DFT results

Task: estimate the r2SCAN on HSE06 geometries result for a phosphorus vacancy defect in 3C-gallium phosphide (charge -2, spin 1/2, about C2 symmetry, nucleus: P with 4 Ga at 2.34 to 2.41 Å, 2.41 Å from the atom with the most spin, mean of 2 alike) (remark: this charge is never the stable one; the isotropic part lacks core polarization).
Answer: isotropic ³¹P hyperfine coupling a 85.9 MHz and axial ³¹P hyperfine coupling b (A∥ = a + 2b) 10.2 MHz

Q: What does HSE give for a phosphorus dopant on an oxygen site in alpha-quartz silica (space group P3221) (charge 0, spin 1/2, about C1 symmetry, nucleus: P with 2 Si at 2.16 to 2.17 Å, part of the defect and with the most spin) (remark: the isotropic part lacks core polarization)?
A: The isotropic ³¹P hyperfine coupling a is 135 MHz and the axial ³¹P hyperfine coupling b (A∥ = a + 2b) is 282 MHz.

Task: estimate the HSE result for a phosphorus dopant on a silicon site in zircon-type hafnium silicate (charge 0, spin 1/2, about C2 symmetry, nucleus: P with 4 O at 1.60 to 1.68 Å, part of the defect and with the most spin) (remark: this charge is never the stable one; the isotropic part lacks core polarization).
Answer: isotropic ³¹P hyperfine coupling a 2959 MHz and axial ³¹P hyperfine coupling b (A∥ = a + 2b) 130 MHz

Q: What does r2SCAN on HSE06 geometries give for a phosphorus vacancy defect in ZB indium phosphide (charge +2, spin 1/2, about C3v symmetry, nucleus: P with 4 In at 2.51 to 2.59 Å, 5.05 Å from the atom with the most spin, mean of 3 alike) (remark: this charge is never the stable one; the isotropic part lacks core polarization)?
A: The isotropic ³¹P hyperfine coupling a is 6.57 MHz and the axial ³¹P hyperfine coupling b (A∥ = a + 2b) is 5.99 MHz.

Task: estimate the HSE result for a complex of a phosphorus dopant on a silicon site and a phosphorus dopant on a silicon site in beta-silicon nitride (space group P63/m) (charge -1, spin 1/2, about C1 symmetry, nucleus: P with 4 N at 1.54 to 1.70 Å, part of the defect, 4.57 Å from the atom with the most spin) (remark: this charge is never the stable one; the isotropic part lacks core polarization).
Answer: isotropic ³¹P hyperfine coupling a -0.23 MHz and axial ³¹P hyperfine coupling b (A∥ = a + 2b) 0.27 MHz

Q: What does PBEsol on HSE06 geometries give for a phosphorus dopant on an aluminum site in alpha-alumina (charge +1, spin 1/2, about C3 symmetry, nucleus: P with 3 O at 1.64 Å, part of the defect and with the most spin) (remark: this charge is never the stable one; the isotropic part lacks core polarization; in a test radical the isotropic part was over 25% off the all-electron value)?
A: The isotropic ³¹P hyperfine coupling a is 5698 MHz and the axial ³¹P hyperfine coupling b (A∥ = a + 2b) is 121 MHz.

Task: estimate the DD-PBE0 on HSE06 geometries result for a phosphorus dopant on a nitrogen site in 2H-aluminum nitride (charge +1, spin 1/2, about C3v symmetry, nucleus: P with 4 Al at 2.22 to 2.42 Å, part of the defect and with the most spin) (remark: the isotropic part lacks core polarization).
Answer: isotropic ³¹P hyperfine coupling a 35.0 MHz and axial ³¹P hyperfine coupling b (A∥ = a + 2b) 208 MHz

Task: estimate the DD-PBE0 on HSE06 geometries result for a phosphorus dopant on an oxygen site in InGaZnO4 (IGZO) (space group P2/m) (Ga and Zn ordered in rows, charge +2, spin 1/2, on the O site with 2 Ga and 2 Zn at a mean 2.03 Å, about C1 symmetry, nucleus: P with 1 O at 1.61 Å, 1 Zn at 2.30 Å and 2 Ga at 2.32 Å, part of the defect and with the most spin) (remark: this charge is never the stable one; the isotropic part lacks core polarization).
Answer: isotropic ³¹P hyperfine coupling a 105 MHz and axial ³¹P hyperfine coupling b (A∥ = a + 2b) 209 MHz

Task: estimate the PBEsol on HSE06 geometries result for P on Si's site next to interstitial H in Si2N2O (space group Cmc21) (charge +1, spin 1/2, about C1 symmetry, nucleus: P with 1 O at 1.55 Å and 3 N at 1.64 Å, part of the defect, 3.09 Å from the atom with the most spin) (remark: this charge is never the stable one; the isotropic part lacks core polarization; in a test radical the isotropic part was over 25% off the all-electron value).
Answer: isotropic ³¹P hyperfine coupling a 0.78 MHz and axial ³¹P hyperfine coupling b (A∥ = a + 2b) 1.20 MHz